Simulation summary

amorphous In-Ga-Zn-O (In:Ga:Zn = 1:4:1), O atom (bonded to 2 Ga and 1 Zn at 1.87 to 1.96 Å), defect-free, quenched sample 7 by r2SCAN (remark: such values missed their lab check; a learned potential made the glass) -> quadrupole coupling C_Q of ¹⁷O 2.78 MHz, field-gradient asymmetry η 0.16
amorphous In-Zn oxide (In:Zn = 1:5), O atom (bonded to 4 Zn; 3.38 Å from the defect) at interstitial H (charge -1; as H on metal; nearest metals Zn at 1.6 Å, Zn at 1.7 Å, Zn at 2.9 Å, Zn at 3.2 Å and Zn at 3.2 Å) by r2SCAN (remark: such values missed their lab check; a learned potential made the glass; usually not the lowest form at this charge; includes a lasting rearrangement of the glass) -> quadrupole coupling C_Q of ¹⁷O 1.51 MHz, field-gradient asymmetry η 0.76
amorphous Ga-Zn oxide (Ga:Zn = 5:1), O atom (of a hydroxyl; neighbours Ga at 1.89 Å (which has 4 O), Ga at 2.10 Å (6 O); H at 0.967 Å; 0.97 Å from the defect) at interstitial H (charge -1; as a hydroxyl; nearest metals Ga at 2.4 Å, Ga at 2.5 Å, Ga at 2.8 Å, Ga at 3.0 Å and Ga at 3.2 Å) by LAK on r2SCAN geometries (remark: such values missed their lab check; a learned potential made the glass; metals trap two of the electrons; includes a lasting rearrangement of the glass; the sign means little, as η is near 1) -> quadrupole coupling C_Q of ¹⁷O 7.17 MHz, field-gradient asymmetry η 0.92
amorphous Ga-Zn oxide (Ga:Zn = 2:1), O atom (bonded to 1 Ga and 2 Zn at 1.80 to 2.02 Å), defect-free, quenched sample 4 by HSE06 on r2SCAN geometries (remark: such values missed their lab check; a learned potential made the glass; the sign means little, as η is near 1) -> quadrupole coupling C_Q of ¹⁷O -3.30 MHz
amorphous In-Zn-O with In:Zn = 1:2, O atom (bonded to 3 In and 1 Zn at 2.07 to 2.33 Å), defect-free, quenched sample 7 by r2SCAN (remark: such values missed their lab check; a learned potential made the glass) -> quadrupole coupling C_Q of ¹⁷O -1.48 MHz, field-gradient asymmetry η 0.62
amorphous In-Ga-O with In:Ga = 1:5, O atom (bonded to 2 Ga at 1.80 to 1.82 Å), defect-free, quenched sample 5 by r2SCAN (remark: such values missed their lab check; a learned potential made the glass) -> quadrupole coupling C_Q of ¹⁷O -4.96 MHz, field-gradient asymmetry η 0.81
amorphous In-Ga-Zn-O (In:Ga:Zn = 1:2:1), O atom (bonded to 1 Ga and 2 Zn; 3.24 Å from the defect) at an O vacancy (charge 0; the missing O was bonded to 1 In and 2 Ga; nearest metals Ga at 1.6 Å, Ga at 1.6 Å, In at 2.9 Å, Ga at 3.1 Å and Zn at 3.1 Å) by r2SCAN (remark: such values missed their lab check; a learned potential made the glass) -> quadrupole coupling C_Q of ¹⁷O 4.37 MHz, field-gradient asymmetry η 0.66
amorphous Ga-Zn-O with Ga:Zn = 1:5, O atom (bonded to 1 Ga and 3 Zn; 3.14 Å from the defect) at an O vacancy holding one H (charge +1; as H on metal; the missing O was bonded to 4 Zn; nearest metals Zn at 1.8 Å, Zn at 1.9 Å, Zn at 2.6 Å, Zn at 2.7 Å and Zn at 3.1 Å) by LAK on r2SCAN geometries (remark: such values missed their lab check; a learned potential made the glass) -> quadrupole coupling C_Q of ¹⁷O -3.39 MHz